Calculated properties

## β-ZrF4(100) bearing one additional ZrF4 unit, added Zr atom (originally bonded to 6 F) carrying 1 Cl (the surface has 1 F fewer), simulation cell with a 1.54 nm² cross-section parallel to the surface
r²SCAN+rVV10 results
QTAIM charge of the Zr atom: 2.77 e
outward relaxation of the Zr atom: 0.00 Å
shortest Zr–surface bond length: 2.09 Å
Nb(Zr–surface), remaining: 4